formula & space group & method & surface energy γ [J/m²] \\
\hline
(20-23)-oriented LuHgIn surface & #186 & r²SCAN & 1.11 \\
(201)-oriented Ta2MnB2 surface & #127 & r2SCAN+rVV10 & 3.47 \\